Formula	Functional	Remark	log10 of the forward rate constant in s⁻¹ at 200 °C	log10 of the forward rate constant in s⁻¹ at 300 °C	log10 of the forward rate constant in s⁻¹ at 400 °C	log10 of the reverse rate constant in s⁻¹ at 300 °C, per site at unit coverages
breakup of surface-bound HCO into surface-bound CH and O fragments on (021)-oriented, Si-terminated C49 TiSi2 (crystal axes chosen so that a < c < b)	harmonic transition-state theory on r²SCAN+rVV10//rev-vdW-DF2	the same calculation in rev-vdW-DF2 missed its lab check on barriers	9.4	10.0	10.4	-8.2